compound, space group, system, theory, result, measured
CaDyTiNbO4N2, Pc, -, "r²SCAN with the gap of HSE06, with independent particles", k_film(193 nm) 1.25; optical constant n of the film at a wavelength of 193 nm 2.06, -
LiTl2CrF6, Fm-3m, -, HSE, mean atomic volume 14 Å^3/atom, -
Pb2Be4O7, P63mc, -, GGA-PBEsol, shear modulus μ 85 GPa; Young's modulus 218 GPa, -
Sc2S3 (scandium sesquisulfide), C2/m, -, r²SCAN, ρ_calc 2.87 g/cc; formation energy ΔE_cp relative to the most competing phases 38 meV/atom; cohesive energy 5.54 eV per atom, "Sc2S3 (Fddd): density 2.89 g/cm³ (pycnometer), cohesive energy 5.71 eV per atom (heats of formation)"
KSrGeNbO6, F-43m, -, DD-r²SCANH with spin-orbit coupling, computed E_gap 5.3 eV, -
Hf2NH, P3m1, -, "r²SCAN, intrinsic part, bands filled at 300 K", "spin-Hall conductivity (SHC) at the r²SCAN level -506 ħ/e S/cm; σ_SH (r2SCAN, spin ∥ spin current) 213 ħ/e S/cm", -
BaAg2GeS4, I-42m, -, "r²SCAN, averaged at 300 K, over all directions", average hole effective mass 0.59 mₑ, -
Ag2CdP8, P21/c, "temperature: 300, bands: hse06, carriers: holes, doping: 19", "AMSET without the carriers' screening of phonons (r²SCAN's bands fitted to HSE06's, with spin-orbit coupling)", AMSET hole drift mobility at T = 300 K 120 cm² V⁻¹ s⁻¹; AMSET hole mobility along the second-best axis at 300 K 147 cm² V⁻¹ s⁻¹; POP share of the total hole scattering rate at 300 K (pure crystal) 98 %; polar optical phonon scattering rate of holes in the pure crystal at 300 K 42.2 per ps; AMSET carrier mobility at a p-type doping level of 10¹⁹ cm⁻³ and T = 300 K 93 cm² V⁻¹ s⁻¹; AMSET electrical conductivity at 300 K for a hole concentration of 10¹⁹ cm⁻³ 149 S/cm, -
pyrite-type nickel diselenide, Pa-3, -, HSE, computed minimum vertical gap between the valence and conduction bands 1.60 eV, -
Ni3Pt3Rh4Ir2O18, P3, -, r²SCAN+U, B_0 233 GPa, -
ordered CdIn2SnAs0.5P3.5, Cm, -, r²SCAN+rVV10, mean atomic volume 26 Å^3/atom, -
AgBiS2 (silver bismuth disulfide), R-3m, -, "r²SCAN, of the electrons alone, at long wavelengths", n_max − n_min 0.472; refractive index n 3.826, -